First-principles data

[DFT (r2SCAN)] Ag2HgGeF8 (P2/m): b-axis hole mass mh,b = 8.6 m0, [101] hole mass = 10 m0
[DFT (r2SCAN)] Ca2PtSi2 (P4/mbm): number of 5d electrons per platinum atom in filled states = 9.1, centroid of the occupied Pt 5d PDOS (EF = 0) = -3.88 eV, number of 3p electrons per silicon atom in filled states = 3.5, centroid of the occupied Si 3p PDOS (EF = 0) = -2.96 eV
[GW (G0W0 from HSE06)] AlCd2AgO4 (I-42m): quasiparticle weight at the valence band maximum = 0.78, Z_CBM = 0.84
[r²SCAN+rVV10] ThNiRbS3 (Cmcm): average volume of rubidium atoms by Bader partitioning = 27.0 Å3, average volume of nickel atoms by Bader partitioning = 13.7 Å3, average volume of thorium atoms by Bader partitioning = 20.6 Å3, average volume of sulfur atoms by Bader partitioning = 30.4 Å3
[r²SCAN+rVV10] Bi4Pd3Ca2 (I4/mmm): interband imaginary permittivity ε″ at 3 eV = 10, interband imaginary permittivity ε″ at 5 eV = 6.4
[DFT (r2SCAN)] Y5ZrRu6 (Immm): ρλ product along the least favorable axis = 11.3 ×10⁻¹⁶ Ω m²
[DFT (r2SCAN)] Y3AgGa3 (C2/m): elastic constant C11 = 130 GPa, elastic constant C12 = 55.0 GPa, elastic constant C13 = 44.5 GPa, elastic constant C22 = 133 GPa, elastic constant C23 = 48.3 GPa, elastic constant C33 = 129 GPa
[r²SCAN+rVV10 shifted to the HSE06 gap] C24H12F8I2N6O2 (P-1): calculated E_onset − Eg = 0.08 eV, photon energy hν at the 10 per micron onset of direct absorption = 3.32 eV, coefficient of direct absorption for 589 nm light = 0.00 per μm, photovoltaic efficiency limit of a 0.5 μm film from direct optical transitions = 6.4 %